Calculated properties

We ran HSE06 on O_i in a-In-Ga-Zn-O (In:Ga:Zn = 3:1:2) (where, in charge state 0, a peroxide bond joins an O lying 1.93 Å from Zn and 2.44 Å from In to an O lying 2.27, 2.31 and 2.32 Å from three In atoms) (remark: a learned potential made the glass; not checked against measurements, and a related check on crystals missed; one site in one model; includes a lasting rearrangement of the glass) and found that its (0/-2) defect level above the top of the valence band is 1.22 eV.